Computed values

Crystal & Case & Method & Remark & Highest optical phonon frequency at Γ [1/cm] \\
\hline
alpha-titanium & sheared by +3% between the [11-20] and [1-100] axes & GFN1-xTB (tight binding) & without LO-TO splitting & 303 \\